Computed values

Within PBEsol, the (11-20) surface plane of intermetallic CoPt [No. 160] (d_slab = 4.0 Å) is found to have a calculated band gap of 0.00 eV. As measured, bulk CoPt (phase not stated) has a band gap of 0 eV (metallic, no gap).

Within PBEsol, the (100) surface plane of intermetallic Sr2Pd2Al [No. 43] (d_slab = 10.2 Å) is found to have a surface energy of 0.96 J/m².

aluminum indium oxide (AlIn3O6) [No. 44] was studied in PBEsol, where its mean electron mass equals 0.19 electron masses.

intermetallic FeCo6Pd [No. 156] was studied in HSE12, where its largest spin moment on one atom equals 3.100 μB.

Within WC, the (11-20) surface plane of intermetallic BaHfAu2Ga2 [No. 187] (d_slab = 8.9 Å) (remark: doubtful: it includes the strain energy of another functional's geometry) is found to have a surface energy of 1.41 J/m².

Within PBEsol, Pd-site Fe in intermetallic PdAgZn2 [No. 123] (1 out of 8) is found to have a substitution energy of 1.49 eV.

A neutral Cu antisite on the Mg site in intermetallic MgAu5Cu4 [No. 123] (40-atom cell, chemical potentials of the pure elements) was studied in r2SCAN, where its defect formation energy equals 1.16 eV.

Within HSEsol, indium aluminum nitride (InAlN2) [No. 33] is found to have a calculated smallest direct gap of 2.770 eV. As measured, Al0.5In0.5N (alloy, wurtzite, P63mc) has an optical gap of 2.56 eV (film, sputtered on sapphire, degenerate n-type 10^20-10^21 cm-3, Burstein-Moss shifted).